At the HSE06 level, Ba2AlVO6 (Fm-3m) (on the lattice of Sr2AlVO6) shows a theoretical smallest direct gap of 2.925 eV.